Computed values

r2SCAN meta-GGA predicts that LaFeCoSi2 (I-4m2) has an ωp of 2.46 eV, a root-mean-square Fermi velocity of 2.35 ×10⁵ m/s, a ρλ of 20.3 ×10⁻¹⁶ Ω m², a smallest intraband plasma frequency of 2.29 eV, a largest principal plasma frequency of 2.54 eV and a product of resistivity and electron mean free path along the most favourable axis of 19.0 ×10⁻¹⁶ Ω m².
r2SCAN meta-GGA predicts that ordered Cu4Te0.5S2.5 (F-43m, #216) has an ωp of 1.93 eV, a root-mean-square Fermi velocity of 3.19 ×10⁵ m/s and a ρλ of 46.9 ×10⁻¹⁶ Ω m².
r2SCAN meta-GGA gives Ge1 Pt1 (P63/mmc, #194) an ωp of 7.49 eV, a root-mean-square Fermi velocity of 9.51 ×10⁵ m/s, a ρλ of 8.80 ×10⁻¹⁶ Ω m², a smallest intraband plasma frequency of 6.42 eV, a largest principal plasma frequency of 7.97 eV and a product of resistivity and electron mean free path along the most favourable axis of 7.84 ×10⁻¹⁶ Ω m².
r2SCAN meta-GGA predicts that Pd6 Ru1 Ta2 (C2/m, #12) has an ωp of 3.47 eV, a root-mean-square Fermi velocity of 3.10 ×10⁵ m/s, a ρλ of 14.2 ×10⁻¹⁶ Ω m², a smallest intraband plasma frequency of 3.09 eV, a largest principal plasma frequency of 3.65 eV and a product of resistivity and electron mean free path along the most favourable axis of 12.8 ×10⁻¹⁶ Ω m².
r2SCAN meta-GGA predicts that Co4 V1 Zn3 (I4/mmm, #139) has an ωp of 2.40 eV, a root-mean-square Fermi velocity of 2.49 ×10⁵ m/s, a ρλ of 23.2 ×10⁻¹⁶ Ω m², a smallest intraband plasma frequency of 1.56 eV, a largest principal plasma frequency of 2.73 eV and a product of resistivity and electron mean free path along the most favourable axis of 19.2 ×10⁻¹⁶ Ω m².
r2SCAN meta-GGA predicts that Pd9 Ta1 Zn2 (P4/mmm, #123) has an ωp of 3.85 eV, a root-mean-square Fermi velocity of 3.65 ×10⁵ m/s, a ρλ of 14.3 ×10⁻¹⁶ Ω m², a smallest intraband plasma frequency of 2.65 eV, a largest principal plasma frequency of 4.33 eV and a product of resistivity and electron mean free path along the most favourable axis of 12.1 ×10⁻¹⁶ Ω m².
r2SCAN+U predicts that Fe1 Ni3 O16 P4 (Pm, #6) has an ωp of 0.63 eV, a root-mean-square Fermi velocity of 1.21 ×10⁵ m/s, a ρλ of 176 ×10⁻¹⁶ Ω m², a smallest intraband plasma frequency of 0.34 eV, a largest principal plasma frequency of 0.88 eV and a product of resistivity and electron mean free path along the most favourable axis of 103 ×10⁻¹⁶ Ω m².
r2SCAN meta-GGA predicts that Ag3 Ca1 Zn2 (P63/mmc, #194) has an ωp of 6.42 eV, a root-mean-square Fermi velocity of 9.39 ×10⁵ m/s, a ρλ of 11.8 ×10⁻¹⁶ Ω m², a smallest intraband plasma frequency of 5.71 eV, a largest principal plasma frequency of 6.75 eV and a product of resistivity and electron mean free path along the most favourable axis of 10.8 ×10⁻¹⁶ Ω m².